Simulation summary

When AuAgCu2 [P4/mmm, tetragonal] is calculated with PET-OMAD-S (machine-learned potential), the elastic constant C44 is 71.33 GPa, the Poisson's ratio (Hill average) is 0.372, the longitudinal speed of sound in a polycrystal is 3.928 km/s, the transverse speed of sound in a polycrystal is 1.774 km/s and the elastic Debye temperature is 246.6 K.